Computed values

1. CaN6 in Fddd, orthorhombic, (100) biaxial strain, ε = -2.4%: HSE06 hybrid DFT (remark: doubtful) hole effective mass (harmonic mean over directions) 3.504 m_0
2. ZrSnS2Se2 in Cm, monoclinic: r2SCAN meta-GGA (remark: doubtful: the gap is so narrow that the bands may be inverted) hole effective mass (harmonic mean over directions) 0.575 m_0
3. Mg2HgZn2Te5 in R3m: DFT-LDA hole effective mass (harmonic mean over directions) 0.196 m_0
4. cubic CdS in F-43m, cubic, +3% axial strain along [110] at fixed cross-section: r2SCAN meta-GGA hole effective mass (harmonic mean over directions) 0.363 m_0, strain energy 6.208 meV per atom, σ_uniaxial (tensile > 0) 2.579 GPa [observed: unstrained CdS (P63mc): hole mass 0.8 m_e (300 K)]